Simulation summary

Q: What does HSE06 give for orthorhombic ZrZnN2 (space group Pna21, No. 33)?
A: The calculated Eg is 3.74 eV.

Q: What does r2SCAN with the coupling to phonons give for LaYMg4 (space group F-43m)?
A: The Sommerfeld constant γ from r2SCAN is 29.80 mJ/(mol K²).

Q: What does r2SCAN give for Mg3WN4 (space group Pmn21)?
A: The static dielectric constant is 8.8.

Task: estimate the HSE06 result for KTaOBr4 (space group C2).
Answer: calculated Eg 3.29 eV